At the a dielectric-dependent hybrid + spin-orbit coupling level, the KNbO$_{3}$/Sr$_{x}$Ca$_{1-x}$ZrO$_{3}$ (x = 0.5) heterojunction grown on Sr$_{0.5}$Ca$_{0.5}$ZrO$_{3}$(001) shows a valence band offset (KNbO$_{3}$ relative to Sr$_{0.5}$Ca$_{0.5}$ZrO$_{3}$) of 0.687 eV, a calculated energy gap of KNbO$_{3}$ of 2.775 eV and a calculated energy gap of Sr$_{0.5}$Ca$_{0.5}$ZrO$_{3}$ of 6.002 eV.

At the a dielectric-dependent hybrid + spin-orbit coupling level, the KTaO$_{3}$/AgTa$_{x}$Sb$_{1-x}$O$_{3}$ (x = 0.25) heterojunction grown on SrTiO$_{3}$(001) shows a valence band offset (KTaO$_{3}$ relative to AgTa$_{0.25}$Sb$_{0.75}$O$_{3}$) of -0.681 eV, a calculated energy gap of KTaO$_{3}$ of 3.854 eV and a calculated energy gap of AgTa$_{0.25}$Sb$_{0.75}$O$_{3}$ of 2.277 eV.

According to a dielectric-dependent hybrid + spin-orbit coupling, the NaTaO$_{3}$/BaTiO$_{3}$ heterojunction grown on NaTaO$_{3}$(001) has a valence band offset (NaTaO$_{3}$ relative to BaTiO$_{3}$) of -0.729 eV, a calculated energy gap of NaTaO$_{3}$ of 4.481 eV and a calculated energy gap of BaTiO$_{3}$ of 3.199 eV.

At the a dielectric-dependent hybrid + spin-orbit coupling level, the Ba$_{0.5}$Pb$_{0.5}$Ti$_{0.5}$Ge$_{0.5}$O$_{3}$/SrSn$_{x}$Ti$_{1-x}$O$_{3}$ (x = 0.5) heterojunction grown on SrSn$_{0.5}$Ti$_{0.5}$O$_{3}$(001) shows a valence band offset (Ba$_{0.5}$Pb$_{0.5}$Ti$_{0.5}$Ge$_{0.5}$O$_{3}$ relative to SrSn$_{0.5}$Ti$_{0.5}$O$_{3}$) of 1.065 eV, a calculated energy gap of Ba$_{0.5}$Pb$_{0.5}$Ti$_{0.5}$Ge$_{0.5}$O$_{3}$ of 3.453 eV and a calculated energy gap of SrSn$_{0.5}$Ti$_{0.5}$O$_{3}$ of 5.251 eV.

According to a dielectric-dependent hybrid + spin-orbit coupling, PbSnO3/SrZr0.75Ti0.25O3 on PbSnO3(001) has a valence band offset (PbSnO$_{3}$ relative to SrZr$_{0.75}$Ti$_{0.25}$O$_{3}$) of 0.839 eV, a calculated energy gap of PbSnO$_{3}$ of 3.003 eV and a calculated energy gap of SrZr$_{0.75}$Ti$_{0.25}$O$_{3}$ of 4.692 eV.

According to a dielectric-dependent hybrid + spin-orbit coupling, the KTa$_{x}$Nb$_{1-x}$O$_{3}$ (x = 0.5)/KTaO$_{3}$ heterojunction grown on KTaO$_{3}$(001) has a valence band offset (KTa$_{0.5}$Nb$_{0.5}$O$_{3}$ relative to KTaO$_{3}$) of 0.106 eV, a calculated energy gap of KTa$_{0.5}$Nb$_{0.5}$O$_{3}$ of 3.299 eV and a calculated energy gap of KTaO$_{3}$ of 3.775 eV.

According to a dielectric-dependent hybrid + spin-orbit coupling, the β-Ga$_{2}$O$_{3}$/β-(Al$_{x}$Ga$_{1-x}$)$_{2}$O$_{3}$ (x = 0.125) heterojunction grown on β-Al$_{0.25}$Ga$_{1.75}$O$_{3}$($\bar{2}$01) (remark: this method failed a lab check: barrier for holes) has a valence band offset (β-Ga$_{2}$O$_{3}$ relative to β-Al$_{0.25}$Ga$_{1.75}$O$_{3}$) of -0.004 eV.

At the HSE06 + spin-orbit coupling level, the GaAs/ZnSe$_{1-x}$Te$_{x}$ (x = 0.1875) heterojunction grown on GaAs(110) shows a valence band offset (GaAs relative to ZnSe$_{0.8125}$Te$_{0.1875}$) of 0.565 eV, a calculated energy gap of GaAs of 1.304 eV and a calculated energy gap of ZnSe$_{0.8125}$Te$_{0.1875}$ of 2.020 eV.

At the HSE06 + spin-orbit coupling level, the Ge/In$_{x}$Ga$_{1-x}$P (x = 0.375) heterojunction grown on Ge(110) shows a valence band offset (Ge relative to In$_{0.375}$Ga$_{0.625}$P) of 0.973 eV, a calculated energy gap of Ge of 0.716 eV and a calculated energy gap of In$_{0.375}$Ga$_{0.625}$P of 1.941 eV.

At the a dielectric-dependent hybrid + spin-orbit coupling level, the K$_{0.5}$Na$_{0.5}$Ta$_{0.5}$Nb$_{0.5}$O$_{3}$/LaAl$_{x}$Sc$_{1-x}$O$_{3}$ (x = 0.25) heterojunction grown on K$_{0.5}$Na$_{0.5}$Ta$_{0.5}$Nb$_{0.5}$O$_{3}$(001) shows a valence band offset (K$_{0.5}$Na$_{0.5}$Ta$_{0.5}$Nb$_{0.5}$O$_{3}$ relative to LaAl$_{0.25}$Sc$_{0.75}$O$_{3}$) of -0.095 eV, a calculated energy gap of K$_{0.5}$Na$_{0.5}$Ta$_{0.5}$Nb$_{0.5}$O$_{3}$ of 3.460 eV and a calculated energy gap of LaAl$_{0.25}$Sc$_{0.75}$O$_{3}$ of 6.293 eV.

At the HSE06 + spin-orbit coupling level, Zn0.125Mg0.875S0.875Se0.125/Ge0.9375Sn0.0625 on GaAs(110) shows a valence band offset (Zn$_{0.125}$Mg$_{0.875}$S$_{0.875}$Se$_{0.125}$ relative to Ge$_{0.9375}$Sn$_{0.0625}$) of -3.095 eV, a calculated energy gap of Zn$_{0.125}$Mg$_{0.875}$S$_{0.875}$Se$_{0.125}$ of 4.014 eV and a calculated energy gap of Ge$_{0.9375}$Sn$_{0.0625}$ of 0.483 eV.

According to a dielectric-dependent hybrid + spin-orbit coupling, the SrSn$_{x}$Ti$_{1-x}$O$_{3}$ (x = 0.75)/PbHf$_{x}$Ti$_{1-x}$O$_{3}$ (x = 0.5) heterojunction grown on SrSn$_{0.75}$Ti$_{0.25}$O$_{3}$(001) has a valence band offset (SrSn$_{0.75}$Ti$_{0.25}$O$_{3}$ relative to PbHf$_{0.5}$Ti$_{0.5}$O$_{3}$) of -1.196 eV, a calculated energy gap of SrSn$_{0.75}$Ti$_{0.25}$O$_{3}$ of 5.160 eV and a calculated energy gap of PbHf$_{0.5}$Ti$_{0.5}$O$_{3}$ of 3.280 eV.